DFT results

Within rev-vdW-DF2//r²SCAN+rVV10, the reaction In(CH3)3(g) → In(CH3)2* + CH3* (dissociative adsorption; In(CH3)2 goes to the As atom and CH3 to the Ga atom) at the two atoms of one dimer (bare Ga and bare As) on clean c(4×4)α-reconstructed GaAs(001) surface (dimer at the centre of its block, simulation cell of 1.28 nm²) (remark: not checked against measurements) is found to have an energy of reaction, from isolated reactants to product of -1.58 eV. A surface F atom (bonded to Al; accepting an H bond from F; 0.4 Å above the adsorbate-free surface's top heavy atom) beside intact adsorbed HF on amorphous Al₂O₃ bearing 7.2 fluorine atoms per square nanometer (coverage = 0.90/nm2) was studied in PBEsol ΔSCF on r²SCAN+rVV10 geometries (remark: its lab check passed, but had no case like this; one small patch, and a learned potential made the glass; the surface is metastable, as it has a lower form; at best metastable, as a reacted form is lower; a bond of the surface opens), where its binding energy E_b of the fluorine 1s level with respect to the vacuum level of the surface without adsorbates (calibrated to one measured line) equals 692.59 eV.